Simulation summary

V_O + 2 F near the a-HfO2/a-In2O3 interface, a-HfO2 side of interface 1, d = 2.0 Å
functional: HSE06
remark: one site in one model; a lower state of another sort isn't counted; a lower structure may be missing; its depth differs with its charge; not checked against measurements
binding energy (positive if bound) relative to 2 free F atoms (Fermi level at mid-gap of amorphous In2O3): 6.30 eV
binding energy (positive if bound) relative to 2 free F atoms (Fermi level at the CBM of amorphous In2O3): 8.33 eV

V_O + 2 F near the a-SiO2/a-InGaZnO4 interface, a-SiO2 side of interface 1, d = 0.3 Å
functional: r2SCAN
remark: one site in one model; its depth differs with its charge; not checked against measurements
binding energy (positive if bound) relative to 2 free F atoms (charge 0 before and after): 10.08 eV

V_O + 2F defect close to the Al2O3/In0.5Ga0.5As(110) interface, in amorphous Al2O3 on top of In0.5Ga0.5As(110), 0.3 Å away from their boundary, interface 1
functional: HISS
remark: one site in one model; includes a wider rearrangement of the stack; the carrier is trapped on other atoms nearby; not checked against measurements
binding energy (positive if bound) relative to 2 free F atoms (Fermi level at the VBM of In0.5Ga0.5As): 9.59 eV

complex of one nitrogen vacancy and 2 fluorine atoms near the interface of Si3N4 on the polar surfaces of Al0.25Ga0.75N, 1.2 Å into amorphous Si3N4 from interface 1 (metal-polar Al0.25Ga0.75N(0001)/Si3N4)
functional: HISS
remark: one site in one model; not checked against measurements
binding energy (positive if bound) relative to 2 free F atoms (charge +1 before and after): 10.46 eV
binding energy (positive if bound) relative to 2 free F atoms (Fermi level at the VBM of Al0.25Ga0.75N): 7.57 eV
binding energy (positive if bound) relative to 2 free F atoms (Fermi level at mid-gap of Al0.25Ga0.75N): 10.46 eV
binding energy (positive if bound) relative to 2 free F atoms (Fermi level at the CBM of Al0.25Ga0.75N): 8.28 eV